Simulation summary

| compound | space group | case | theory | result |
|---|---|---|---|---|
| TiFe2Si2 | Pbcm | - | r²SCAN | energy of formation -0.51 eV per atom |
| Rb2MnCl5 | P4/mmm | transition: Néel | r²SCAN linear response, Monte Carlo | Néel temperature by linear response 79 K |